optB88-vdW gives Pb3SnNb2 (Fdd2) an average DOS within approximately ±0.4 eV of the Fermi level of 0.582 states/eV per atom.
PBEsol+U gives a neutral Mg interstitial in Mg3MnN3 (P-3) (42-atom cell) a net spin magnetization integrated over the cell of 0.001 Bohr magnetons and a maximum atom-resolved spin moment of 2.407 Bohr magnetons.
r²SCAN gives the point defect In_Nb in lithium niobite (NbLiO2) (substituted fraction x = 1/8) an a of 2.929 Å, a unit cell dimension c of 10.43 Å, an average distance from the impurity site to the 6 nearest atoms of 2.200 Å and a ΔV/V (per-atom volumes) of 1.745 %.
WC predicts that the (11-20) surface of Ba2PtAl (R3m) (8.9 Å film) has a surface energy of 0.7 J/m^2.
BEEF-vdW gives ZnBeTeS (Cm) a calculated electronic band gap of 1.7 eV.
rSCAN gives TlV5 (Cmmm) an average DOS within approximately ±0.4 eV of the Fermi level of 0.848 states/eV per atom.
rVV10 predicts that a free-standing 2D crystal of MnGeS4 (C2/m) (layer count 2) has a workfunction of 6.3 eV.
r²SCAN gives the (010) surface of Cu3Nb2O8 (P-1) (14.4 Å film) (remark: not the ground state) an ionization potential of 3.4 eV.
HSE predicts that the (100) surface of CaY2As2 (P4/mbm) (11.6 Å film) has an average DOS within approximately ±0.2 eV of the Fermi level of 0.140 states/eV per atom.
HSE gives the (110) surface plane of GeSiC (I41md) (film 5.9 angstroms in thickness) a workfunction of 5.1 eV.
r2SCAN+D3(BJ) gives the point defect Mg_Na in NaCsPH (P3m1) (substituted fraction x = 1/9) (remark: doubtful: the result may have an error that comes from the set-up or the analysis) a maximum atom-resolved spin moment of 0.118 Bohr magnetons.
TM predicts that CdAl4Sb4Se (Cm) has a mean atomic volume of 29 A^3/atom.
vdW-DF2 predicts that the point defect N_C in InZr6C (R-3) (substituted fraction x = 1/4) has an average DOS within approximately ±0.4 eV of the Fermi level of 1.015 states/eV per atom.
GGA-PBEsol gives the (11-20) surface plane of ZnAu4LaMg2 (R-3m) (film 9.0 angstroms in thickness) a workfunction of 3.9 eV.
HSE gives the point defect Pd_Cu in CuYbSb (P63/mmc) (substituted fraction x = 1/8) (remark: doubtful: it includes the strain energy of another functional's geometry) a substitution energy of -0.8 eV.
GGA-PBEsol predicts that V3Sc2O8 (C2/m) has a mean atomic volume of 11 A^3/atom.
GGA-PBEsol gives PbCsSe3 (P-1) (remark: doubtful) an electron band mass of 0.36 m_e.
GGA-PBEsol gives NiPd2Pt2Fe4 (C2/m) an average DOS within approximately ±0.2 eV of the Fermi level of 0.858 states/eV per atom, a spin polarisation of the electronic states near the Fermi level of -59.87 %, a Hill shear modulus of 69.39 GPa, a VRH-averaged elastic modulus E of 187.5 GPa, a maximum atom-resolved spin moment of 2.903 Bohr magnetons and a polycrystalline Poisson's ratio ν (Hill average) of 0.351.
rev-vdW-DF2 gives the point defect Y_Pd⁰ (site 3 of 4) in Pd9Ti2Y (P4/mmm) (24 atoms per supercell, pure elements as reference) (remark: doubtful: it includes the strain energy of another functional's geometry) a defect formation enthalpy ΔH_f of 1.9 eV.
HSE06+D3 predicts that In substituting for Sb (3-fold site) in Sb2AsS2 (C2/m) (1 in 12) has a calculated widest band gap in the vicinity of the Fermi level of 1.018 eV and a calculated energy of the lowest unoccupied state relative to the highest occupied state of 1.018 eV.
GGA-PBEsol predicts that BeMnSe2 (P-4m2) has a Hill shear modulus of 23.45 GPa, a VRH-averaged elastic modulus E of 62.89 GPa, a maximum atom-resolved spin moment of 4.243 Bohr magnetons, a polycrystalline Poisson's ratio ν (Hill average) of 0.341, a longitudinal sound velocity v_l (polycrystalline) of 4.646 km/s and a transverse acoustic velocity v_T in polycrystalline form of 2.282 km/s.
LDA gives a slab cut parallel to the (100) plane of AgCsBr2 (thickness ~10 Å, Au replacing the outermost Ag atoms) an electron affinity of 3.6 eV.
r2SCAN+D4+SOC gives a free-standing 2D crystal of AlAsSiS (P3m1) (layer count 3) (remark: doubtful) an ionization potential of 5.9 eV.
GGA-PBEsol gives the (100) surface plane of SnHoMg (I4/mmm) (film 4.4 angstroms in thickness) a workfunction of 3.5 eV.